Calculated properties

When an In atom (with a share of the trapped electrons; neighbours O at 2.09, 2.20, 2.20 and 2.33 Å; nearest metal In at 2.75 Å; 2.15 Å from the defect) at an O vacancy holding one H (charge -1; as H on metal; the missing O was bonded to 3 In; nearest metals In at 1.7 Å, In at 2.1 Å, In at 2.3 Å, Ga at 3.0 Å and Zn at 3.1 Å) in amorphous In-Ga-Zn-O (In:Ga:Zn = 4:2:3) is calculated with LAK ΔSCF on r2SCAN geometries (remark: not checked against measurements; a learned potential made the glass; it may ionize in a larger cell; metals trap two of the electrons, and in HSE06 such forms are almost never as stable as charge +1; without the cell's charged background, about 0.2 eV higher per unit of positive charge), the core-level In 3d binding-energy shift (relative to its element's mean in the defect-free film) is -0.42 eV.